Compound, Symmetry, Method, "Electrons per atom (filled shells, Bi 6s)", "Band centre from the valence band top (filled shells, Bi 6s) [eV]", "Electrons per atom (filled shells, Bi 6p)", "Electrons per atom (filled shells, Hg 5d)", "Band centre from the valence band top (filled shells, Hg 5d) [eV]", "Electrons per atom (filled shells, S 3p)"
Bi1 Cl5 Hg4 S2, P2₁, r²SCAN+rVV10, 2.0, -9.17, 1.8, 9.9, -5.49, 4.8